Computed values

- LaAu₅In in I4̄m2, no. 119: DFT (r2SCAN) mean Bader effective charge QB of La 1.73 e, mean Bader effective charge QB of Au -0.51 e, mean Bader effective charge QB of In 0.83 e